DFT results

Within transition-state theory on r2SCAN+rVV10, the reaction C6H11* + H2 → C6H12 + H* at a full inhibitor layer of 3-hexyne (bound by hexyne + H* → C6H11*; 2.8 per nm²) on Cu₂O(100) with 5.6 bridging OH/nm² (model of native copper oxide) (10 Pa gas pressure, 1.43 nm² cell) (remark: this method missed its lab check on layers' densities and losses; a spin crossing wasn't calculated; with estimated vibrations) is found to have a log₁₀ of the Arrhenius prefactor for the surface reaction starting from the adsorbed state, in s⁻¹, at 250 °C of 11.8 and a log10 of the rate constant from the adsorbed state in s⁻¹ at 250 °C of -6.6.
The reaction Si-O + CH3OH → Si-OCH3 + H-O of one molecule with one Si-O bond in organosilicate glass (SiCOH) with CH3/Si = 2/3 (Si₂₇C₁₈O₄₅H₅₄ model) (at the saddle point for cleaving one typical 1.62 Å bond of a 150° Si–O–Si bridge, attacked Si center with 3 O and 1 C ligands, leaving O linked to 2 Si) was studied in r2SCAN+rVV10 (remark: the glass is a bond-switching model), where its Bader charge on the attacked Si atom equals 3.16 e, its Bader charge on the leaving O atom equals -1.55 e, its net atomic charge of the molecule's O from Bader analysis equals -1.35 e and its Bader charge q(H) of the transferred atom equals 0.66 e.
Si0.5Ge0.5(100)-(2×1), with one H on each dimer atom, after replacing 6.5 H per nm² by F (1.23 nm² cell) was studied in RPBE//r2SCAN+rVV10 (remark: a rebuilt layer, which a real surface needn't reach; one random arrangement of the alloy; r2SCAN+rVV10 missed its lab check on level shifts), where its E_vac(modified) − E_vac(unmodified), each relative to the potential deep in the slab equals 0.98 eV.
Within harmonic transition-state theory on optB88-vdW//rev-vdW-DF2, MoO(NH₃)Cl* dissociation to MoOCl* + NH₃* on β-Mo₂N(001) (Mo/N termination) (remark: the same calculation in rev-vdW-DF2 missed its lab check on barriers; the program warned about an electronic state) is found to have a log10 of the backward rate constant in site⁻¹ s⁻¹ at 300 °C and unit coverages of 6.3.
yttrium-doped wurtzite AlN (16.7% of cation sites) ((0001) thin film under 0% biaxial strain, one quasirandom Al₄₀Y₈N₄₈ supercell) was studied in r²SCAN (remark: not checked against measurements), where its longitudinal sound velocity v_33^D equals 9.29 km/s.
An O atom (in C7H12NOZr; bonded to H and Zr; accepting an H bond from O, donating an H bond to O) of the adsorbed product of the step O-Zr(C5H5)(NMe2)2* + H2O → O-Zr(C5H5)(NMe2)(OH)* + HNMe2 (earlier: ZrCp(NMe2)3 binds at O-H and loses NMe2 as HNMe2) on α-cristobalite SiO2(101) with 4.9 single silanols per nm² (coverage 0.61 per nm²) was studied in HSE06 ΔSCF on r2SCAN+rVV10 geometries (remark: its lab check passed, but had no case like this; the product may have lower forms), where its O 1s XPS peak position on a binding-energy scale zeroed at the adsorbate-free surface's vacuum level and calibrated with one measured line equals 537.08 eV and its E_B(O 1s) − E_B(substrate O 1s) equals -0.87 eV.
O-deficient, Ca-doped monoclinic ZrO₂ (P21/c), 3.12% of cation sites holding Ca and 1.56% of O sites empty for charge neutrality (epitaxially strained to the (001) plane of the polar phase at -3% biaxial strain, in its own lowest-energy orientation, single Zr₃₁CaO₆₃ SQS) was studied in r²SCAN (remark: not checked against measurements), where its shortest axis of the pseudocubic unit cell equals 4.924 angstrom, its intermediate edge length of the pseudocubic cell equals 5.129 angstrom and its max(a_pc, b_pc, c_pc) equals 5.457 angstrom.
Within HSE06 on r2SCAN geometries, a Zn atom (bonded to 4 O; 3.82 Å from the defect) at an O vacancy (charge +2; the missing O was bonded to 3 In and 1 Zn; nearest metals Zn at 1.9 Å, In at 2.3 Å, In at 2.4 Å, In at 2.6 Å and In at 3.4 Å) in amorphous InGaZnO_x (In/Ga/Zn molar ratio 3/1/2) (remark: such values missed their lab check; a learned potential made the glass; includes a lasting rearrangement of the glass) is found to have a ⁶⁷Zn C_Q of 34.9 MHz.
Within B2GP-PLYP-D3(BJ)//ωB97X-D3(BJ), dissociative electron attachment to gas-phase Co(CO)(NO)(OH₂) forming NO⁻ and Co(CO)(OH₂) (remark: not checked against measurements; spin-contaminated; an electronic state is unsure) is found to have a thermochemical threshold E_th(0 K) of 1.66 eV.
(diethylamino)trimethylsilane adsorbed on non-crystalline Si₃N₄ with 4.3 surface NH₂ and 4.3 surface NH per square nanometer (1.16 nm² supercell) was studied in r2SCAN+rVV10 (remark: not checked against measurements; one patch of a glass that a learned potential made; the slab has a lower form), where its non-dissociative adsorption energy (negative if bound) equals -0.80 eV.
Within HISS, O-deficient site (V_O) with added F close to the a-SiO₂/a-InGaZnO₄ interface (z = 2.2 Å into amorphous InGaZnO₄, with z = 0 at interface 1) (remark: one site in one model; shallow levels aren't counted) is found to have a charge state stable throughout the band gap of amorphous InGaZnO₄ of 1 e.
a regular Al-O bond near the interface of Al2O3 on Al0.25Ga0.75N(0001) (1.6 Å into the amorphous Al2O3 from interface 1, the Ga face, (0001), of Al0.25Ga0.75N against Al2O3, total charge 0, reaction: among the atoms of Al-O + H2O, a step that breaks Ga-O, O-Al, O-Al, Al-O and O-H and forms Ga-O, Al-O, O-H, O-Al, Al-O, Al-O and Al-O) was studied in HSE06 + transition-state theory with a kT/h prefactor (remark: one path at one site in one model; a more direct path may be much lower; not checked against measurements), where its order of magnitude, log10(k/s⁻¹), of the forward rate with zero-point vibrational energy correction at 125 °C equals 5.6, its order of magnitude, log10(k/s⁻¹), of the forward rate with zero-point vibrational energy correction at 400 °C equals 8.8, its log10 of the ZPE-corrected reverse rate constant in s⁻¹ at 125 °C equals -2.5 and its log10 of the ZPE-corrected reverse rate constant in s⁻¹ at 400 °C equals 4.0.
The non-dissociated 60° dislocation in AlAs (F4̄3m, No. 216) (Burgers vector 1/2⟨110⟩, line along ⟨110⟩, glide plane (111), core structure: glide set, with a 5/7 ring and a single period, dipole array with cores 20 Å apart) was studied in dielectric-dependent r2SCAN hybrid on r2SCAN geometries (remark: not checked against measurements), where its dislocation line energy (core + elastic), average of the Al and As cores equals 1.069 eV/Å.
Cu diffusion via vacancies in Os (P6₃/mmc, No. 194) (substituting for Os, as a complex with a vacant Os site) was studied in r²SCAN (remark: this method missed its lab check on differences between solutes), where its activation energy for diffusion including vacancy formation, thermal equilibrium vacancies equals 5.80 eV and its activation energy for diffusion with a frozen-in vacancy concentration equals 2.52 eV.
Within rev-vdW-DF2//r2SCAN+rVV10, the reaction O-H* + hexyne → O-(hexyne·H)* (hexyne = 3-hexyne) on amorphous HfO₂ with 6.7 OH per 100 Å² of surface (1.19 nm² supercell) (remark: r2SCAN+rVV10 missed its lab check on barriers; a lower path may exist; one patch of a glass that a learned potential made) is found to have a ΔE‡ (from the adsorbed state) of 1.65 eV and an apparent barrier (transition state vs. separated reactants) of 0.88 eV.
Within r2SCAN+rVV10 on rev-vdW-DF2 geometries, an ordered monolayer of the phosphonic acid C6H7O3P (R-PO(OH)2 → RPO3H* + ½ H2, R = phenyl) on clean Ta(110) (remark: this kind of calculation missed its lab check; at one density or more, a proton has passed between the heads, so the equation gives their average form) is found to have a SAM packing density with the lowest energy per adsorbate (3.72 vs 4.35 vs 5.21) of 3.72 molecules/nm².
monoclinic HfO₂ (P21/c) with uncompensated O vacancies on 1.56% of O sites (Hf₃₂O₆₃ supercell in its lowest-energy orientation, clamped to the 0% biaxially strained (111) plane of the polar phase) was studied in HSE06 on r2SCAN+rVV10 geometries (remark: not checked against measurements; the monoclinic phase is strongly distorted), where its calculated bandgap energy (counting any defect levels) equals 2.79 eV.
Within r²SCAN, an In atom (neighbours O at 2.08, 2.20, 2.21, 2.26, 2.27 and 2.27 Å; nearest metal Ga at 3.07 Å) in amorphous InGaZnO_x (In/Ga/Zn molar ratio 1/3/6) (quenched structure 2, no defects) (remark: not checked against measurements; a learned potential made the glass) is found to have an initial-state contribution to the In 1s binding energy shift from the average over In atoms in the defect-free film of -0.09 eV.
Within rev-vdW-DF2, the reaction AlH2(Cp)* → AlH(Cp)* + H* on Al-terminated Al3Ta(110) (remark: this method puts whole depositions too far uphill) is found to have a reaction energy with each species adsorbed separately of 0.76 eV.
cubic Laves phase Ni₂Zr (r2SCAN-relaxed structure) was studied in LAK (remark: the lattice has imaginary phonons at 295 K in one or more functionals), where its mean Fermi velocity v_F equals 2.57 ×10⁵ m/s.
Within r²SCAN, a free-standing (112̄0) slab, 1.35 nm thick, of Ru (P6₃/mmc, No. 194) (thickness of 10 atomic planes) (remark: magnetic here, unlike the bulk, perhaps spuriously; functionals differ widely on its moments) is found to have a maximum magnetic moment per atomic site of 0.99 Bohr magnetons, a minimum local magnetic moment (negative if antiparallel to the largest) of -0.02 Bohr magnetons and a summed site magnetic moments Σm_i per 20-atom cell of 3.76 Bohr magnetons.
Within PBEsol, the (3 2 1̄) facet of W (Im3̄m, No. 229) (miscut from (110), without reconstruction) (remark: not checked against measurements) is found to have a surface energy of 3.86 J/m2.
Within r²SCAN, an In atom (bonded to 5 O; 3.86 Å from the defect) at interstitial H (charge -1; as a hydroxyl; nearest metals In at 2.7 Å, In at 2.7 Å, In at 2.9 Å, In at 3.1 Å and Zn at 3.1 Å) in amorphous indium-zinc oxide (1:1 In:Zn) (remark: not checked against measurements; a learned potential made the glass; it may ionize in a larger cell; metals trap two of the electrons, and in HSE06 such forms are almost never as stable as charge +1; includes a lasting rearrangement of the glass; without the cell's charged background, about 0.2 eV higher per unit of positive charge; with the core hole its sign may differ) is found to have an initial-state contribution to the In 1s binding energy shift from the average over In atoms in the defect-free film of 0.18 eV and an In 1s binding energy shift without final-state effects, relative to the same atom in the absence of the defect of 0.03 eV.
Within HISS, a C dopant on a N site in AlN (total spin moment of 1 μB in the 0 charge state and 0 μB in the -1 charge state) (remark: this level is far from its measurements; this method missed its lab check) is found to have a (−1/0) CTL above the VBM of 2.16 eV and a (−1/0) CTL below the CBM of 4.45 eV.
Within ωB97M-V/SMD//B3LYP-D4, the aqueous cleavage of the Si-O bond of SiF3-OB(OH)2 (a cluster model of borosilicate glass) by F⁻ (3 further explicit waters, etchant at 1 mol/L, associative path) (remark: this method missed its lab check; no saddle was found, so a constrained structure stands in for it) is found to have a Gibbs free energy of the first transition state (Si-F bond formation) relative to the separated reactants at 25 °C of 21.8 kJ/mol.
An O atom (bonded to 3 In and 1 Zn; to 3 In without the defect; 3.58 Å from the defect) at an O vacancy (charge +2; the missing O was bonded to 3 In; nearest metals In at 2.2 Å, In at 2.2 Å, In at 2.8 Å, In at 3.3 Å and In at 3.6 Å) in amorphous indium-zinc oxide (2:1 In:Zn) was studied in r²SCAN (remark: not checked against measurements; a learned potential made the glass; includes a lasting rearrangement of the glass; without the cell's charged background, about 0.2 eV higher per unit of positive charge; with the core hole its sign may differ), where its initial-state contribution to the O 1s binding energy shift from the average over O atoms in the defect-free film equals 0.09 eV and its O 1s binding energy shift without final-state effects, relative to the same atom in the absence of the defect equals 0.48 eV.
Within HSE06 on r2SCAN+rVV10 geometries, the 180° domain boundary on (112̄0) in wurtzite Al₀.₆₆₇Yb₀.₃₃₃N ({11-20} inversion domain boundary, 240 sites, one random draw of the alloy disorder) (remark: not checked against measurements; the path didn't fully converge) is found to have an average Peierls-type barrier for one-step motion of a flat domain wall of 167 mJ/m².
Within rev-vdW-DF2, SiHCl₂ on Si-terminated C54 TiSi₂(111) with a preadsorbed bromine density of 8.8 × 10¹⁴ atoms/cm² (surface cell area 1.36 nm²) (remark: this method missed its lab check on clean surfaces; the surface itself rearranges; the layer rearranges into a higher form than its reference, and a lower one may exist; an adsorbed state may be short-lived; the layer has a lower arrangement that the search missed; the search may have missed a lower arrangement of the layer; may include a further rebuilding of the surface; the layer is metastable) is found to have an E_form (ref. HCl(g), SiH₄(g), H₂(g)) of -1.16 eV and a change in adsorption energy relative to the clean surface (positive = weaker binding) of 1.14 eV.
Within RPBE//r2SCAN+rVV10, the removal of one surface atom as AlCl2(g) on initially bare Al(100), after adsorbing 6.3 Cl per nm² (1.27 nm² cell) (remark: not checked against measurements; a rebuilt layer, which a real surface needn't reach; an upper bound) is found to have a removal energy of the most easily removed site found, with surface species providing any ligands of 1.83 eV.
the reaction TiCl4* + SiCl3* → TiCl3* + SiCl4* on Si-terminated TiSi(210) (axes b < c < a) was studied in harmonic transition-state theory on RPBE//rev-vdW-DF2, where its base-10 logarithm of the per-site forward rate constant in s⁻¹ at 200 °C and unit coverages equals -9.6, its base-10 logarithm of the per-site forward rate constant in s⁻¹ at 300 °C and unit coverages equals -5.8, its base-10 logarithm of the per-site forward rate constant in s⁻¹ at 400 °C and unit coverages equals -3.1 and its log10 of the backward rate constant in site⁻¹ s⁻¹ at 300 °C and unit coverages equals 2.1.
O atom transfer from adsorbed HCHO to the Si-terminated TaSi₂(101̄2) surface, leaving CH₂* was studied in rev-vdW-DF2 (remark: not checked against measurements; the surface itself rearranges), where its reaction energy with each species adsorbed separately equals -1.33 eV.
Within DD-PBE0, N_O in amorphous In-Ga-Zn-O (In:Ga:Zn = 4:1:1) (O site with O–In bonds of 2.08, 2.12 and 2.13 Å before defect formation, ε_F at the CBM, μ = ½E(N₂) and ½E(O₂)) (remark: a learned potential made the glass; not checked against measurements, and a related check on crystals missed; a single hole may be bound too weakly; one site in one model) is found to have a formation energy at charge 0 of 4.40 eV.